DFT results

| Crystal | Symmetry | Case | Functional | Remark | Result |
|---|---|---|---|---|---|
| polar Pca2_1 ZrO₂(001) slab between the V faces of two VN(111) electrodes shorted together | - | 8 cation planes thick, rock-salt VN strained to fit the film, abrupt single-domain model, polarization counted from cubic fluorite, planes counted from the interface that the polarization points away from | r2SCAN+rVV10 | not checked against measurements; the electrode is strained by up to 5.0% | avg. cation Bader charge, cation plane no. 7 2.67 e; avg. cation Bader charge, cation plane no. 8 2.19 e |
| CuAu-I ordered In₀.₅Ga₀.₅As | P4̄m2 | In_As defect, net spin 1 μB at charge +1 and 0 μB at charge 0 | r2SCAN | this method missed its lab check | (1+/0) donor level above the valence band 0.07 eV; (1+/0) donor level below the conduction band 0.23 eV |